First-principles data

* PtSnSe (Pca21): rev-vdW-DF2 formation energy from the elements -0.51 eV per atom
* HfScZnGa (F-43m): HSE06 formation energy from the elements -0.40 eV per atom
* Hf2Pb (Cmcm): HSE06 formation energy from the elements -0.09 eV per atom
* Ru2RhAl3 (Cmmm): r2SCAN+rVV10 formation energy from the elements -0.88 eV per atom
* FrAg3S2 (P-3m1): LDA+SOC formation energy from the elements -0.42 eV per atom
* Al4NP3 (Amm2): PET-OMat-S+D3(BJ) (machine-learned potential) formation energy from the elements -0.61 eV per atom
* CdSnZn2Te4 (C2/m): BLYP (remark: doubtful: it includes the strain energy of another functional's geometry) formation energy from the elements -0.16 eV per atom
* CoPtSi4 (P4/mmm): PBEsol formation energy from the elements -0.56 eV per atom
* Ti2MoS4Se2 (P-6m2): rVV10 formation energy from the elements -1.05 eV per atom
* NiPt3As8 (R-3): PBEsol formation energy from the elements -0.47 eV per atom
* Zr3NiPdCuAl3 (P-6): PBEsol formation energy from the elements -0.64 eV per atom
* LiGaSe2 (P3m1): PET-OMat-S (machine-learned potential) formation energy from the elements -0.82 eV per atom
* Y2CuNi (P4/mmm): r2SCAN formation energy from the elements -0.28 eV per atom
* CaCdZn2S4 (Amm2): r2SCAN formation energy from the elements -1.18 eV per atom
* HfTe2S (P2_1/m): r2SCAN+D3(BJ) formation energy from the elements -0.94 eV per atom
* AgGa3P2Se2 (P-4m2): r2SCAN+D3(BJ) (remark: doubtful: it includes the strain energy of another functional's geometry) formation energy from the elements -0.50 eV per atom